DFT results

Within r2SCAN meta-GGA, Sr2BiPoO6 (space group P21/c) is found to have an average partial charge on strontium by Bader partitioning of 1.63 e, an average partial charge on bismuth by Bader partitioning of 2.08 e, an average partial charge on polonium by Bader partitioning of 2.46 e and an average partial charge on oxygen by Bader partitioning of -1.30 e.